According to DD-r2SCAN, As on the N site (As_{N}) in β-Si3N4 (N site type: 3 × Si at mean 1.73 Å, spin polarization 1 μB at q = +1 and 0 μB at q = 0, metastable minimum used for q = 0) (remark: one charge is never the lowest (negative U)) has an ε(+1/0) − E_v of 2.92 eV and an E_c − ε(+1/0) of 4.03 eV.